{"formula": "gas-phase reaction CH2CHCCH → CHCCCH + H2", "xc": "RPBE//PBE0-D3(BJ)", "remark": "not checked against measurements", "reaction enthalpy at 298 K [kJ/mol]": 155.2}